DFT results

r2SCAN+U+rVV10 gives TlHgV2Br8 in P1 an effective mass m$_{n}$* for electrons 16° away from [01$\bar{1}$] of 1.0 m_e, an effective mass m$_{n}$* for electrons 11° away from [1$\bar{1}$$\bar{1}$] of 3.8 m_e and an electron effective mass in a direction tilted 8 degrees from the a axis of 7.5 m_e.
r2SCAN+rVV10 gives Cs$_{2}$VSeS$_{2}$ in C2/m an effective electron mass at 17° to the ab-plane normal of 2.0 m_e, an electron effective mass in a direction tilted 17 degrees from the a axis of 4.5 m_e and an electron mass parallel to the b-axis of 12 m_e.
r2SCAN+rVV10 gives YAgSnTe$_{3}$ in P2$_{1}$/m an effective electron mass at 9° to the c direction of 0.19 m_e, an electron mass parallel to the b-axis of 0.48 m_e and an electron effective mass m* along a direction tilted 9° from the reciprocal axis a* of 1.2 m_e.
r2SCAN+rVV10 gives Na$_{2}$PmHoSe$_{4}$ in P2/m an electron mass parallel to the b-axis of 0.45 m_e, an electron effective mass in a direction tilted 3 degrees from the a axis of 0.48 m_e and an effective electron mass at 3° to the ab-plane normal of 0.70 m_e.
r2SCAN+rVV10 predicts that NaCeCuTe$_{3}$ in Cmcm has an electron effective mass along a of 19 m_e.
r2SCAN gives BaNH in Cmcm an electron mass parallel to the b-axis of 0.29 m_e, an electron effective mass along a of 0.48 m_e and an electron effective mass along [001] of 0.50 m_e.
r2SCAN+U gives Li$_{3}$CoFeO$_{5}$ in C2/m an effective electron mass at 3° to the c direction of 2.1 m_e, an electron effective mass m* along a direction tilted 3° from the reciprocal axis a* of 9.1 m_e and an electron mass parallel to the b-axis of 11 m_e.
r2SCAN+rVV10 predicts that BaAu$_{2}$GeSe$_{3}$S in P1 has an effective mass m$_{n}$* for electrons 10° away from [01$\bar{1}$] of 0.40 m_e, an electron effective mass in a direction tilted 13 degrees from the a axis of 0.46 m_e and an effective mass m$_{n}$* for electrons 8° away from [1$\bar{1}$$\bar{1}$] of 0.58 m_e.
r2SCAN+rVV10 gives AgCd$_{3}$Cl$_{8}$ in C2/m an effective electron mass along a* of 1.6 m_e, an electron mass parallel to the b-axis of 2.6 m_e and an electron effective mass along [001] of 3.0 m_e.
r2SCAN gives ScGa$_{2}$AlO$_{6}$ in C2/c an effective mass m$_{n}$* for electrons 2° away from [101] of 0.39 m_e, an effective electron mass at 25° to the c direction of 0.41 m_e and an electron mass parallel to the b-axis of 0.42 m_e.
r2SCAN+rVV10 predicts that C10H10BCl3CuF4N2S2 in P-1 has an effective mass m$_{n}$* for electrons 9° away from [110] of 21 m_e.
r2SCAN+rVV10 predicts that Rb$_{2}$AgU$_{2}$S$_{6}$ in C2/m has an electron mass parallel to the b-axis of 3.3 m_e and an electron effective mass along a of 5.4 m_e.